First-principles data

crystal	system	method	remark	dissociation energy at 0 K [eV]
the gas-phase dissociation SnCl2(NMe3)⁺ → SnCl2⁺ + NMe3	-	ωB97M-V//ωB97X-D3(BJ)	not checked against measurements	2.76
gas-phase reaction IrCl₂Br⁻ → IrCl₂⁻ + Br	-	ωB97M-V//ωB97X-D3(BJ)	not checked against measurements; a ground state's spin is unsure	2.30
dissociation of gaseous ClCO⁺ into CO and Cl⁺	-	ωB97M-V//ωB97X-D3(BJ)	not checked against measurements	4.98
gas-phase dissociation Zr(NH2)3(NMe2)⁺ → Zr(NH2)3 + NMe2⁺	-	ωB97M-V//ωB97X-D3(BJ)	not checked against measurements; a ground state's spin is unsure; the ion is taken intact, though it has a lower isomer	5.45
reaction CuCl(NH₂)⁺(g, rearranged) → Cu(NH₂)⁺(g) + Cl(g)	-	ωB97M-V//ωB97X-D3(BJ)	not checked against measurements; the double hybrid and the other functionals disagree	2.34
gas-phase dissociation InMe2(NiPr2)⁺ → InMe2 + NiPr2⁺ (rearranged)	-	ωB97M-V//ωB97X-D3(BJ)	not checked against measurements	1.16
gas-phase dissociation ZnMe(OAc)⁺ → ZnMe + OAc⁺ (rearranged)	-	ωB97M-V//ωB97X-D3(BJ)	not checked against measurements	2.61
the gas-phase dissociation Zr(MeCp)⁺ → Zr⁺ + MeCp	-	ωB97M-V//ωB97X-D3(BJ)	not checked against measurements; an atom's spin-orbit lowering may be too small	5.20
gas-phase elimination of the NCO⁻ anion from SnCl₃(NCO)⁻ to leave SnCl₃	-	ωB97M-V//ωB97X-D3(BJ)	not checked against measurements	2.51
gas-phase dissociation SiMe2(OiPr)⁺ → SiMe(OiPr)⁺ + CH3	-	ωB97M-V//ωB97X-D3(BJ)	not checked against measurements	4.14
gas-phase dissociation AsCl2(OEt)⁺ → AsCl(OEt) + Cl⁺	-	ωB97M-V//ωB97X-D3(BJ)	not checked against measurements; the ion is at best metastable	6.53
unimolecular decomposition OsI₄⁻ → I⁻ + OsI₃ in vacuum	-	ωB97M-V//ωB97X-D3(BJ)	not checked against measurements	2.55
gas-phase fragmentation [Pb(OH)]⁺ → Pb⁺ + OH	-	ωB97M-V//ωB97X-D3(BJ)	not checked against measurements	2.78
the gas-phase dissociation Ru(MeCp)(NH2)⁺ → Ru(NH2) + MeCp⁺	-	ωB97M-V//ωB97X-D3(BJ)	not checked against measurements; a ground state's spin is unsure	5.56
gas-phase dissociation SiMe2(NCO)⁻ → SiMe(NCO) + CH3⁻	-	ωB97M-V//ωB97X-D3(BJ)	not checked against measurements	3.84
gas-phase dissociation AlF3(C2H4)⁻ (rearranged) → AlF2(C2H4) + F⁻	-	ωB97M-V//ωB97X-D3(BJ)	not checked against measurements	4.25
gas-phase dissociation Ru(CO)2(CNMe)⁺ → Ru(CO)2⁺ + CNMe	CNMe: methyl isocyanide	ωB97M-V//ωB97X-D3(BJ)	not checked against measurements; unsure, as CCSD(T) disagrees	2.73
the gas-phase dissociation Si(NMe2)2⁺ → Si(NMe2)⁺ + NMe2	-	ωB97M-V//ωB97X-D3(BJ)	not checked against measurements	2.27
loss of S⁻ from gaseous CS⁻ leaving a neutral C atom	-	ωB97M-V//ωB97X-D3(BJ)	not checked against measurements	5.29
gas-phase dissociation nBu⁺ (rearranged) → C2H5 + C2H4⁺	parent molecule: butyl radical	ωB97M-V//ωB97X-D3(BJ)	not checked against measurements	4.23
gas-phase dissociation Hf(NMe2)2(OEt)⁻ → Hf(NMe2)2 + OEt⁻	-	ωB97M-V//ωB97X-D3(BJ)	not checked against measurements	3.47
the gas-phase dissociation Mo(NtBu)Me⁻ → MoMe + NtBu⁻	-	ωB97M-V//ωB97X-D3(BJ)	not checked against measurements	4.78
gas-phase dissociation GeCl3(Me-amd)⁻ → GeCl2(Me-amd) + Cl⁻	Me-amd: N,N'-dimethylacetamidinato	ωB97M-V//ωB97X-D3(BJ)	not checked against measurements	1.39
gas-phase dissociation InMeF⁺ → InF⁺ + CH3	-	ωB97M-V//ωB97X-D3(BJ)	not checked against measurements	3.36
AlH₂(OH)⁺ → AlH₂⁺ + OH (gas phase)	-	ωB97M-V//ωB97X-D3(BJ)	not checked against measurements	2.14
reaction SnOBr⁺(g, rearranged) → SnO(g) + Br⁺(g)	-	ωB97M-V//ωB97X-D3(BJ)	not checked against measurements	4.84
dissociation of gaseous CHBr₂⁺ into CBr₂ and H⁺	-	ωB97M-V//ωB97X-D3(BJ)	not checked against measurements	9.13
gas-phase dissociation Ru(allyl)2(cod)⁻ (rearranged) → Ru(allyl)2⁻ + cod	cod: 1,5-cyclooctadiene	ωB97M-V//ωB97X-D3(BJ)	not checked against measurements; the ion is at best metastable	1.16
gas-phase dissociation MoCpCl(CO)3⁻ → MoCp(CO)3 + Cl⁻	-	ωB97M-V//ωB97X-D3(BJ)	not checked against measurements	1.07
gas-phase dissociation Si(O)Me⁺ → SiMe⁺ + O	-	ωB97M-V//ωB97X-D3(BJ)	not checked against measurements	4.78
the gas-phase dissociation HfH2Cl2⁻ → HfHCl2⁻ + H	-	ωB97M-V//ωB97X-D3(BJ)	not checked against measurements	3.17
gas-phase SiH₃ elimination from SbH₂(SiH₃)⁻ yielding SbH₂⁻	-	ωB97M-V//ωB97X-D3(BJ)	not checked against measurements; the ion is at best metastable	1.01